Calculated properties

## POF3 adsorbed on Mo(110)
rev-vdW-DF2 results
zero-point energy change on adsorption: -0.05 eV
net Bader charge on the adsorbate: -1.30 e
work function change on adsorption (one adsorbate per 1.12 nm²): 0.32 eV
highest harmonic wavenumber of the adsorbate: 842 cm-1